Computed values

Ni$_{2}$CoTi in P4/mmm by r2SCAN => magnetic moment per atom 0.21 μ_B/atom
Zr$_{2}$UN$_{3}$ in C2/m by r2SCAN => magnetic moment per atom 0.00 μ_B/atom
AuPO4 in C2/c by r2SCAN+rVV10 => magnetic moment per atom 0.00 μ_B/atom
Be$_{2}$PtRh in Fm$\bar{3}$m by r2SCAN => magnetic moment per atom 0.00 μ_B/atom
PdNiP in P$\bar{6}$2m by r2SCAN => magnetic moment per atom 0.00 μ_B/atom
NH$_{4}$PbBr$_{3}$ in Pnma by r2SCAN+rVV10 => magnetic moment per atom 0.00 μ_B/atom
TiAl3-type Pd$_{3}$Ta by LDA => magnetic moment per atom 0.00 μ_B/atom
CuY$_{2}$Sb$_{4}$ in C2/m by r2SCAN+rVV10 => magnetic moment per atom 0.00 μ_B/atom
HgV2O6 in Pbcn by r2SCAN+rVV10 => magnetic moment per atom 0.00 μ_B/atom
Li$_{3}$NaGeO$_{4}$ in I4/m by r2SCAN => magnetic moment per atom 0.00 μ_B/atom
Nb$_{5}$Ba$_{2}$O$_{9}$ in P4/mmm by r2SCAN => magnetic moment per atom 0.00 μ_B/atom
Zr$_{3}$Pb$_{2}$O$_{8}$ in C2/m by r2SCAN => magnetic moment per atom 0.00 μ_B/atom
Ba24Mn7GeO40 in I-4m2 by r2SCAN+U => magnetic moment per atom 0.04 μ_B/atom
pyrochlore V$_{2}$Yb$_{2}$O$_{7}$ by r2SCAN => magnetic moment per atom 0.00 μ_B/atom [experimental value: saturation moment per atom = 0.487 μB (pyrochlore, 4.2 K, fields up to 1.5 T)]
Ga2Al3O8 in C2/m by r2SCAN => magnetic moment per atom 0.08 μ_B/atom
Pm$_{2}$Se$_{3}$ in Pnma by r2SCAN (remark: 4f moments left out) => magnetic moment per atom 0.00 μ_B/atom
ReNb$_{2}$B$_{2}$ in P4/mbm by r2SCAN => magnetic moment per atom 0.00 μ_B/atom
YZnPO in R-3m by r2SCAN+rVV10 => magnetic moment per atom 0.00 μ_B/atom
ordered GaSe$_{0.5}$S$_{0.5}$ in R3m by r2SCAN+rVV10 => magnetic moment per atom 0.00 μ_B/atom
GaZr$_{4}$C$_{2}$ in P6$_{3}$/mmc by r2SCAN+rVV10 => magnetic moment per atom 0.00 μ_B/atom
HfGeTe$_{3}$ in Pnma by r2SCAN+rVV10 => magnetic moment per atom 0.00 μ_B/atom
BeZn$_{4}$S$_{5}$ in I$\bar{4}$ by HSE06 => magnetic moment per atom 0.00 μ_B/atom
HoTlIn in Cmmm by r2SCAN (remark: 4f moments left out) => magnetic moment per atom 0.00 μ_B/atom
Pd$_{5}$MnSb in P4/mmm by r2SCAN => magnetic moment per atom 0.65 μ_B/atom